Computed values

Calculations on the (11-20) surface of MgZnGa [P-6m2] (6.5 Å film) with HSE06 hybrid DFT yield a density of states within about 0.2 eV of the Fermi level of 0.288 states/eV per atom.
Calculations on a Sc3C(11-20) slab [R-3m] (4.9 Å film) with HISS yield a density of states within about 0.2 eV of the Fermi level of 0.741 states/eV per atom.
With DFT (PBEsol), we obtain for a Ru3CuAl6(0 1 0) slab [Amm2] (8.7 Å film) a density of states within about 0.2 eV of the Fermi level of 0.418 states/eV per atom.
Calculations on the (100) surface of CePd2Si2 [I4/mmm] (8.3 Å film) with r2SCAN meta-GGA yield a density of states within about 0.2 eV of the Fermi level of 0.733 states/eV per atom, a spin polarisation near the Fermi level of 19.06 % and a largest spin moment on one atom of 1.026 μB.
Calculations on a Ti3Ru2(1 1 0) slab [P4/mmm] (8.6 Å film) with r2SCAN meta-GGA yield a density of states within about 0.2 eV of the Fermi level of 0.689 states/eV per atom.
With HSE06 hybrid DFT, we obtain for a SrY4Rh5(1 1 0) slab [P4/mmm] (9.6 Å film) (remark: doubtful) a density of states within about 0.2 eV of the Fermi level of 0.465 states/eV per atom.
Calculations on a 2D sheet of Zr2VS4Te2 [Cm] (1 layer) with HSE06+D3(BJ) yield a density of states within about 0.2 eV of the Fermi level of 0.125 states/eV per atom, a spin polarisation near the Fermi level of 33.93 % and a largest spin moment on one atom of 1.735 μB.
With r2SCAN meta-GGA, we obtain for a LaY2In6(10-10) slab [P6/mmm] (14.7 Å film) (remark: doubtful) a density of states within about 0.2 eV of the Fermi level of 0.551 states/eV per atom.
Calculations on Sc3CoZn2 [P4/mmm] with r2SCAN meta-GGA yield a density of states within about 0.2 eV of the Fermi level of 0.561 states/eV per atom, a spin polarisation near the Fermi level of 7.99 %, a shear modulus (Hill average) of 54.60 GPa, a Young's modulus (Hill average) of 135.3 GPa, an elastic constant C11 of 147.6 GPa and an elastic constant C12 of 49.95 GPa.
Calculations on a Nb3W3Mo2(1 0 0) slab [Immm] (9.0 Å film) with r²SCAN+D3(BJ)-ATM yield a density of states within about 0.2 eV of the Fermi level of 0.669 states/eV per atom.
With WC, we obtain for a LuAu4(1 1 0) slab [I4/m] (14.1 Å film) a density of states within about 0.2 eV of the Fermi level of 0.356 states/eV per atom.
With optB88-vdW, we obtain for an Y2IrSi(0 1 0) slab [Amm2] (10.3 Å film) a density of states within about 0.2 eV of the Fermi level of 0.831 states/eV per atom.
With HSE06 hybrid DFT, we obtain for LaRuCo2 [R3m] a density of states within about 0.2 eV of the Fermi level of 0.477 states/eV per atom, a spin polarisation near the Fermi level of -7.59 % and a largest spin moment on one atom of 2.035 μB.
With HSE06 hybrid DFT, we obtain for the (010) surface of LaPdCuSn2 [P21/m] (8.9 Å film) a density of states within about 0.2 eV of the Fermi level of 0.489 states/eV per atom.
With optPBE-vdW, we obtain for a CaCu8As4(1 0 1) slab [I4/m] (7.1 Å film) a density of states within about 0.2 eV of the Fermi level of 0.446 states/eV per atom.
Calculations on a (101) film of Ca4PtAu (about 12 Å thick ({111} on the underlying cubic axes), with Mg for the outermost Ca) with r2SCAN meta-GGA yield a density of states within about 0.2 eV of the Fermi level of 0.363 states/eV per atom.
Calculations on a slab model of the (100) surface of YNi2Sb2 (about 9 Å thick (on the ordered crystal's own axes), with Fe for the outermost Ni) with r2SCAN meta-GGA yield a density of states within about 0.2 eV of the Fermi level of 0.552 states/eV per atom, a spin polarisation near the Fermi level of -12.00 % and a largest spin moment on one atom of 2.763 μB.
Calculations on the (10-10) surface of PtNi2Al3 [P-3m1] (7.2 Å film) with r2SCAN meta-GGA (remark: doubtful) yield a density of states within about 0.2 eV of the Fermi level of 0.440 states/eV per atom.
With mTASK, we obtain for La2PtPd2 [Immm] a density of states within about 0.2 eV of the Fermi level of 0.464 states/eV per atom.
Calculations on a PdAu4In(1 0 0) slab [C2/m] (17.4 Å film) with DFT (PBEsol) yield a density of states within about 0.2 eV of the Fermi level of 0.342 states/eV per atom.
Calculations on Ru2NiCu5 [P3m1] with r2SCAN meta-GGA yield a density of states within about 0.2 eV of the Fermi level of 0.774 states/eV per atom, a shear modulus (Hill average) of 70.47 GPa, a Young's modulus (Hill average) of 189.3 GPa, an elastic constant C11 of 318.9 GPa, an elastic constant C12 of 184.3 GPa and an elastic constant C13 of 120.9 GPa.
With DFT-LDA, we obtain for the (100) surface of FePt2Ni [I-4m2] (3.7 Å film) a density of states within about 0.2 eV of the Fermi level of 1.288 states/eV per atom and a largest spin moment on one atom of 3.108 μB.
With HSE06 hybrid DFT, we obtain for a SrAg2Al2(1 1 0) slab [P4/nmm] (4.4 Å film) (remark: doubtful) a density of states within about 0.2 eV of the Fermi level of 0.358 states/eV per atom.
With MGGAC, we obtain for a SrPtAl2(11-20) slab [R-3m] (6.5 Å film) (remark: doubtful) a density of states within about 0.2 eV of the Fermi level of 0.799 states/eV per atom.